Computed values

| Compound | Symmetry | Case | Theory | Remark | Surface energy [J/m^2] |
|---|---|---|---|---|---|
| In3S2Se2 | C2/m | (001) face, 19.9 Å thick film | PBEsol+D3(BJ) | doubtful: it includes the strain energy of another functional's geometry | 0.52 |
| B2Cr3 | P4/mbm | (101) face, 8.9 Å thick film | r²SCAN | doubtful: it includes the strain energy of another functional's geometry | 3.82 |
| InAl4P2As3 | Imm2 | (100) surface, 8.0 Å film | MACE-MPA-0+D3(BJ) (machine-learned potential) | - | 0.87 |
| AuNb5 | Cmmm | (100) face, 9.2 Å thick film | SevenNet-l3i5 (machine-learned potential) | - | 1.50 |
| IrOY3 | Cmcm | (100) face, 3.7 Å thick film | r²SCAN | - | 0.86 |
| Rh2PdZn3 | P4/mmm | (101) surface, 11.3 Å film | r²SCAN | - | 2.00 |
| NbRu3Ni2Al4 | Amm2 | (010) surface, 6.3 Å film | HISS | doubtful: it includes the strain energy of another functional's geometry | 2.46 |
| BiRhSr | P21/m | (010) face, 6.8 Å thick film | PBEsol | - | 0.96 |
| LiRuSiTa | F-43m | (110) face, 6.4 Å thick film | r2SCAN+SOC | - | 2.29 |
| Co2Mo2W | I4mm | (110) face, 8.8 Å thick film | r²SCAN | doubtful: it includes the strain energy of another functional's geometry | 2.91 |
| TiNbAu | P4/nmm | (100) surface, 8.3 Å film | rMS-RPBEl | doubtful: it includes the strain energy of another functional's geometry | 2.07 |
| TiAu2 | I4/mmm | (101) surface, 9.5 Å film | HSE06 | doubtful: it includes the strain energy of another functional's geometry | 1.87 |
| Bi2O6Zn | P-31m | (11-20) face, 8.2 Å thick film | PBEsol | - | 0.88 |
| Cs2F6KNi | Fm-3m | (110) face, 12.5 Å thick film | WC | doubtful: it includes the strain energy of another functional's geometry | 0.34 |
| CaRhSb2 | R3m | (11-20) face, 8.5 Å thick film | PBEsol | - | 0.80 |
| Hf6P2Pt | P-62m | (10-10) face, 19.0 Å thick film | WC | doubtful: it includes the strain energy of another functional's geometry | 1.80 |